DFT results

With PBEsol, we obtain for magnesium metastannate [R32] (on the lattice of CdSnO3) a calculated VBM–CBM gap of 1.50 eV. Experiment gives MgSnO3 (phase not stated) an optical gap of 3.38 eV (film, direct allowed, spray-deposited from 1:1 Mg:Sn solution, annealed at 500 C, Tauc plot).

Calculations on zirconium oxide [P4₂/nmc] with PBEsol yield a calculated VBM–CBM gap of 4.00 eV. When ZrO2 (P42/nmc) is measured, the band gap is 5.8 eV (tetragonal).

With PBEsol, we obtain for RuNi3Ge3Si [Pm] (+2.4% biaxial strain in the (001) plane, other dimensions held) a calculated VBM–CBM gap of 0.00 eV.

With r²SCAN+rVV10, we obtain for SnGeS₂ [Pmc2₁] a calculated VBM–CBM gap of 1.08 eV.

Calculations on HfZrTi₂Se₈ [C222] (-2.25% biaxial strain in the (010) plane, other dimensions held) with GFN1-xTB (tight binding) yield a calculated VBM–CBM gap of 0.00 eV.

Calculations on tetragonal lead titanium oxide (+3% biaxial strain in the (110) plane, other dimensions held) with PBEsol yield a calculated VBM–CBM gap of 1.71 eV.

With PBE, we obtain for sodium lanthanum titanate [P4/mmm] a calculated VBM–CBM gap of 2.02 eV.

Calculations on W₈SiCN₆ [Fmm2] (-1% uniaxial strain along [100]) with PBEsol yield a calculated VBM–CBM gap of 0.00 eV.

Calculations on anatase-type tin(IV) oxide [I4₁/amd] with PBEsol yield a calculated VBM–CBM gap of 1.21 eV. In experiments on SnO2 (rutile, P42/mnm), the band gap is 3.5 eV.

Calculations on Pt₆GeSi₂ [P6̄2m] (-2% uniaxial strain along [11-20]) with PBE yield a calculated VBM–CBM gap of 0.00 eV.

With GFN1-xTB (tight binding), we obtain for AlB₇N₈ [Cmm2] (-1.5% uniaxial strain along [100], other dimensions held) a calculated VBM–CBM gap of 2.23 eV.

With optB86b-vdW, we obtain for WTaCAl [R3m] a calculated VBM–CBM gap of 0.00 eV.

With TPSS, we obtain for TaMo [R3̄m] a calculated VBM–CBM gap of 0.00 eV.

With rev-vdW-DF2, we obtain for WMo₃SSe₇ [P3m1] a calculated VBM–CBM gap of 0.69 eV.

Calculations on Co5Pd [Amm2] (+3% biaxial strain in the (001) plane, other dimensions held) with AM05 yield a calculated VBM–CBM gap of 0.00 eV.

Calculations on CdSnO₂ [P2₁/m] (on the lattice of MgSnO2) with HSE06@PBE yield a calculated VBM–CBM gap of 0.93 eV.

With PBEsol, we obtain for Ta₃NbCN₃ [Cm] (at 3 GPa) a calculated VBM–CBM gap of 0.00 eV.

With PBEsol0, we obtain for ScGe₂SbTe₅ [P3m1] (+0.5% biaxial strain in the (0001) plane) a calculated VBM–CBM gap of 1.25 eV.

With LAK, we obtain for MgSn₃O₄ [P4mm] a calculated VBM–CBM gap of 1.41 eV.

With PBE+D3(BJ), we obtain for Nb₂Se₃Te [P3m1] (P3m1 order with 20% unlike pairs) a calculated VBM–CBM gap of 0.00 eV.

Calculations on Sr3CdF8 [Pm-3m] with GLLB-SC yield a calculated VBM–CBM gap of 8.83 eV.

Calculations on NaKMnF₄ [I4mm] with r2SCAN yield a calculated VBM–CBM gap of 1.81 eV.

With HSE06@PBE, we obtain for sinoite (disilicon dinitride oxide) (-1% uniaxial strain along [100]) a calculated VBM–CBM gap of 6.47 eV.

With GW (G0W0 from PBE), we obtain for AlB₅N₆ [P3m1] a calculated VBM–CBM gap of 4.84 eV.

With rev-vdW-DF2, we obtain for MoVTe₄ [P6̄m2] (-1.5% biaxial strain in the (0001) plane) a calculated VBM–CBM gap of 0.00 eV.

Calculations on cubic perovskite strontium tin oxide (at 7.5 GPa) with GW (G0W0 from PBE) yield a calculated VBM–CBM gap of 3.25 eV. When SrSnO3 (Pnma) is measured, the optical gap is 3.88 eV (298 K, direct allowed, undoped sample, UV-visible absorption).

With vdW-DF-cx, we obtain for CaTi₃O₆ [P4/mmm] (on the lattice of BaTi3O6) a calculated VBM–CBM gap of 0.00 eV.

Calculations on ZB gallium monoarsenide (-0.8% biaxial strain in the (001) plane) with GW (G0W0 from PBE) yield a calculated VBM–CBM gap of 0.65 eV. When unstrained GaAs (sphalerite, F-43m) is measured, the band gap is 1.42 eV (298 K).

Calculations on Co2PtNi2 [R-3m] with PBE yield a calculated VBM–CBM gap of 0.00 eV.

Calculations on MoSnSi [P3₂12] (-2% biaxial strain in the (0001) plane) with HSE06@PBE yield a calculated VBM–CBM gap of 0.62 eV.

With GW (G0W0 from PBE), we obtain for Ga₄TeSe₃ [P3m1] (+0.5% uniaxial strain along [0001]) a calculated VBM–CBM gap of 1.20 eV.

Calculations on W₂SSe₃ [P3m1] (+1% uniaxial strain along [1-100]) with HSE06@PBE yield a calculated VBM–CBM gap of 1.21 eV.